Simulation summary

| Crystal | Symmetry | Functional | Result |
|---|---|---|---|
| ZrTaTe6 | No. 2 | r2SCAN+rVV10 | highest plasma frequency of any direction 6.94 eV; mean plasma frequency within the layers 5.12 eV |
| NaYI3 | P6322 | r2SCAN+rVV10 | least plasma energy over polarisations 0.87 eV; share of sunlight that a flat surface absorbs 78 % |
| Na3AlSb2 | No. 72 | r2SCAN+rVV10 | calculated least direct gap 1.29 eV |
| Li2Ti4N5 | No. 164 | isotropic Eliashberg theory in r2SCAN | superconducting temperature by isotropic Eliashberg theory 16.9 K |